Calculations on initially bare Ag(100), after adsorbing 0.8 Cl per nm² (1.33 nm² cell) with r²SCAN+rVV10 (remark: from a provisional projection) yield a mean ICOHP per Cl-Ag bond, added Cl with 4 Ag neighbors of -0.64 eV and a ⟨ICOBI⟩(Cl–Ag), added Cl, CN_Ag = 4 of 0.10.